Computed values

Task: estimate the HSE06 on r2SCAN geometries result for an In atom (with a share of the trapped electrons; neighbours O at 2.15, 2.15, 2.15 and 2.47 Å; nearest metal In at 2.75 Å; 2.03 Å from the defect) at an O vacancy (charge 0; the missing O was bonded to 2 In and 1 Ga; nearest metals In at 1.5 Å, In at 2.0 Å, Ga at 2.9 Å, Ga at 3.2 Å and In at 3.2 Å) in low-density a-InGaZnO$_4$ model with ρ = 5.53 g·cm⁻³ (remark: such values missed their lab check, which had only other elements; a learned potential made the glass).
Answer: ¹¹⁵In NQCC (C_Q) -298 MHz and EFG tensor asymmetry 0.65

Task: estimate the HSE06 ΔSCF on r2SCAN+rVV10 geometries result for a C atom (in C7H11Ru; bonded to 3 H and C; one of 2 alike) of the adsorbed product of the step O-H* + Ru(EtCp)(dmpd) → O-Ru(dmpd)* + EtCpH (dmpd = 2,4-dimethylpentadienyl) on α-cristobalite SiO2(101) with 4.9 single silanols per nm² (coverage 0.61 per nm²) (remark: its lab check passed, but had no case like this; the product may have lower forms).
Answer: C 1s XPS binding energy referred to the vacuum level of the surface before adsorption and calibrated to a single measured peak 290.56 eV